Crystal & Symmetry & Functional & Remark & Mixing enthalpy with respect to R3 NaFe2BiO6 and R3 NaTi2BiO6 [meV/atom] \\
\hline
NaTiFeBiO6 & R3 & hybrid DFT (HSE06) & doubtful: the cell and its end members may not have kept one structure & 58.05 \\